First-principles data

Crystal  Symmetry  Case  Theory  Mean atomic volume [A^3/atom]
ordered Ag2ZnIn0.5Ga0.5  Cmmm  -  DFT (PBEsol)  16.6
Si7C  Amm2  -1% biaxial strain in the (010) plane  MACE-MPA-0 (machine-learned potential)  17.5
BeHg3S2Se2  Fmm2  +1% biaxial strain in the (001) plane  TM  23.9
Mo8Ta  I4/mmm  at p = 4.5 GPa  MACE-MPA-0 (machine-learned potential)  15.7
SnGa2HgAs4  I-42m  -  PET-MAD-S 1.6 (machine-learned potential)  25.6
Y3MgPt4Sb4  P-43m  -  DFT-LDA  22.1
La2S2Te  Immm  -  DFT (PBEsol)  34.8
ordered Cd0.4Hg0.6S0.6Se0.4  Imm2  biaxial ε∥ = -2.4%, (001) plane  Stillinger-Weber (force field)  25.5